## LiCNS (P6_3mc, No. 186)
DFT-PBE results
C13: 8.72 GPa
C33: 60.81 GPa
C44: 3.88 GPa
Poisson's ratio (Voigt–Reuss–Hill average): 0.338
polycrystalline longitudinal sound velocity: 4.134 km/s
transverse elastic wave velocity in the polycrystal: 2.045 km/s

## Al5As2Sb3 (I-4m2)
PBE+D3(BJ) results
C13: 44.61 GPa
C33: 90.15 GPa
C44: 43.08 GPa

## wurtzite InP (P63mc)
DFT-PBE results
C13: 30.77 GPa
C33: 119.2 GPa
C44: 25.80 GPa
Poisson's ratio (Voigt–Reuss–Hill average): 0.279
estimated Vickers hardness (empirical correlation): 4.654 GPa
polycrystalline longitudinal sound velocity: 4.686 km/s
lab value: InP (F-43m): Poisson's ratio 0.36, longitudinal speed of sound 5.13 km/s; InP (cubic, F-43m): Knoop hardness 535 kgf/mm², or 5.25 GPa (298 K)

## Pd2GeSi (P4/mmm, No. 123)
DFT-PBE results
C13: 126.1 GPa
C33: 163.1 GPa
C44: 26.55 GPa
Poisson's ratio (Voigt–Reuss–Hill average): 0.424
polycrystalline longitudinal sound velocity: 4.413 km/s
transverse elastic wave velocity in the polycrystal: 1.600 km/s

## Rb4CdAsP (R3m)
DFT-PBEsol results
C13: 7.12 GPa
C33: 35.12 GPa
C44: 4.67 GPa
Poisson's ratio (Voigt–Reuss–Hill average): 0.297
polycrystalline longitudinal sound velocity: 2.711 km/s
transverse elastic wave velocity in the polycrystal: 1.457 km/s

## Ru2TaTi (P4/mmm, No. 123)
DFT-PBE results
C13: 208.4 GPa
C33: 291.9 GPa
C44: 88.00 GPa
ħω_p (directional average): 4.545 eV
Drude plasma frequency for light polarized in the basal plane: 4.465 eV
c-axis unscreened plasma energy: 4.701 eV

## ZrSi5N8 (R-3m, No. 166)
DFT-PBE results
C13: 105.1 GPa
C33: 440.5 GPa
C44: 167.7 GPa

## Ca2SbF (P4/mmm)
RPBE results
C13: 17.02 GPa
C33: 93.11 GPa
C44: 24.75 GPa
Poisson's ratio (Voigt–Reuss–Hill average): 0.229
polycrystalline longitudinal sound velocity: 4.963 km/s
transverse elastic wave velocity in the polycrystal: 2.943 km/s

## Al2CuNi (P4/mmm, No. 123)
DFT-PBEsol results
C13: 131.0 GPa
C33: 190.1 GPa
C44: 117.6 GPa
Poisson's ratio (Voigt–Reuss–Hill average): 0.301
polycrystalline longitudinal sound velocity: 6.406 km/s
transverse elastic wave velocity in the polycrystal: 3.418 km/s

## HfZnO3 (R3c, No. 161)
DFT-PBE results
C13: 106.2 GPa
C33: 243.0 GPa
C44: 80.32 GPa
Poisson's ratio (Voigt–Reuss–Hill average): 0.290
polycrystalline longitudinal sound velocity: 5.787 km/s
transverse elastic wave velocity in the polycrystal: 3.145 km/s

## ZrTiC2 (P4/mmm, No. 123)
DFT-PBE results
C13: 105.2 GPa
C33: 478.4 GPa
C44: 157.2 GPa
ħω_p (directional average): 3.295 eV
Drude plasma frequency for light polarized in the basal plane: 3.266 eV
c-axis unscreened plasma energy: 3.353 eV

## Bi2LuO4Cl (P4/mmm, No. 123)
DFT-r2SCAN results
C13: 32.55 GPa
C33: 93.81 GPa
C44: 25.87 GPa
Poisson's ratio (Voigt–Reuss–Hill average): 0.270
polycrystalline longitudinal sound velocity: 4.016 km/s
transverse elastic wave velocity in the polycrystal: 2.253 km/s

## MgZnSi2O6 (R3)
DFT-r2SCAN results
C13: 86.54 GPa
C33: 347.3 GPa
C44: 71.57 GPa
Poisson's ratio (Voigt–Reuss–Hill average): 0.278
polycrystalline longitudinal sound velocity: 8.887 km/s
transverse elastic wave velocity in the polycrystal: 4.929 km/s

## Mo4S4Se3Te (P3m1, No. 156)
GFN1-xTB (tight binding) results
remark: doubtful: it relaxed to a cell whose proportions differ from the given one's by over 8%
C13: 13.32 GPa
C33: 94.39 GPa
C44: 9.23 GPa

## NiAl (R-3m)
DFT-PBEsol results
C13: 92.47 GPa
C33: 352.8 GPa
C44: 68.97 GPa
Poisson's ratio (Voigt–Reuss–Hill average): 0.313
polycrystalline longitudinal sound velocity: 6.483 km/s
transverse elastic wave velocity in the polycrystal: 3.385 km/s
lab value: NiAl (Pm-3m): Poisson's ratio 0.313 (298 K)

## BaHfZn2 (P4/mmm)
DFT-PBEsol results
C13: 47.64 GPa
C33: 97.89 GPa
C44: 33.52 GPa
Poisson's ratio (Voigt–Reuss–Hill average): 0.279
polycrystalline longitudinal sound velocity: 3.435 km/s
transverse elastic wave velocity in the polycrystal: 1.903 km/s